| Formula | Case | Method | Remark | Result |
|---|---|---|---|---|
| the gas-phase ion-pair formation e⁻ + Mo(C6H6)(CO) → Mo(C6H6)⁻ + CO⁺ + e⁻ | - | PBE0-D3(BJ)//ωB97X-D3(BJ) | not checked against measurements | Eth (thermochemical, 0 K) 15.64 eV |
| a (001) superlattice of rutile TiO2 and SnO2 | 1 and 1 cation planes in turn, stress-free, space group Cmm2, the ideal rutile cell's axes a ≤ b, single domain at 0 K and fixed strain | r²SCAN+rVV10 with PBEsol's Born charges and ε∞ | this method missed its lab check; the cell is polar, so this may be a frozen ferroelectric's response; undoped rutile TiO2 comes out much too soft | mean zero-frequency dielectric permittivity ε(0) 34.9; static permittivity ε⊥ perpendicular to the layers 61.5; εa(0) 21.5; static permittivity εb 21.5; static permittivity εc 61.5 |
| gaseous ReF4 | name: rhenium tetrafluoride | ωB97X-D3(BJ) | - | zero-point energy correction 0.235 eV; minimum harmonic frequency ω_min 122 cm⁻¹; highest harmonic frequency 736 cm⁻¹ |
| Lu-doped wurtzite AlN with Lu on 16.7% of cation sites | (0001) film, biaxial strain ε = +3%, one quasi-random cation arrangement in an Al40Lu8N48 cell | r2SCAN | not checked against measurements | open-circuit LA velocity along c, vL^D 7.86 km s⁻¹ |
| interstitial B at the Σ3 (111)[1-10] symmetric tilt grain boundary in CsCl-type NiAl | 1.76 at/nm² of solute | r2SCAN | - | minimum B-Al distance 2.17 Å; minimum B-Ni distance 2.27 Å; B solute Bader net charge -1.64 e; expansion normal to the boundary relative to the clean boundary 0.11 Å |
| hydroxylated monoclinic ZrO2(-111) with 4.5 bridging OH nm⁻² | reaction O-H* + MoCl5 → O-MoCl4* + HCl at a full inhibitor layer of butanethiol (bound by BuSH + OH* → C4H9S* + H2O; 3.0 per nm²), surface cell area 1.33 nm², p = 10 Pa | transition-state theory on r²SCAN+rVV10 | not checked against measurements; from a constrained structure, not a true saddle; with estimated vibrations | log10 of the net rate per site in s⁻¹ at 250 °C, ignoring competing reactions -4.0; log10 of the net rate per site in s⁻¹ at 400 °C, ignoring competing reactions -0.1; log10 of the net rate per site in s⁻¹ at 550 °C, ignoring competing reactions 2.1 |
| gaseous SF4⁻ | doublet, anion of: sulfur tetrafluoride | ωB97X-D3(BJ) | - | Hirshfeld atomic charge of S 0.22 e; per-atom F Hirshfeld charge -0.30 e; Hirshfeld spin population on the S atom 0.57; unpaired spin population on each fluorine from Hirshfeld analysis 0.11 |
| PtCl2(CO)···Si2H6 precursor complex on the gas-phase oxidative-addition pathway to Pt(SiH3)2Cl2(CO) | singlet state | ωB97M-V//ωB97X-D3(BJ) | not checked against measurements | enthalpy at 298 K with respect to the infinitely separated reactants -137.7 kJ mol⁻¹ |